Simulation summary

Formula & Case & Method & Remark & O 1s core-level shift (CLS) from the mean O binding energy in the pristine film [eV] \\
\hline
a-InGaZnO4 at a low density of 5.53 g/cm³ & O atom (neighbours Zn at 2.06 Å (which has 4 O), In at 2.09 Å (5 O), In at 2.12 Å (3 O), In at 2.17 Å (5 O); 2.53 Å from the defect) at an O vacancy holding one H (charge -1; as H on metal; the missing O was bonded to 1 In, 1 Ga and 1 Zn; nearest metals Ga at 1.8 Å, Zn at 1.9 Å, In at 2.6 Å, Ga at 2.8 Å and Ga at 3.4 Å) & LAK ΔSCF on r²SCAN geometries & not checked against measurements; a learned potential made the glass; metals trap two of the electrons, and in HSE06 such forms are almost never as stable as charge +1; without the cell's charged background, about 0.2 eV higher per unit of positive charge & 0.32 \\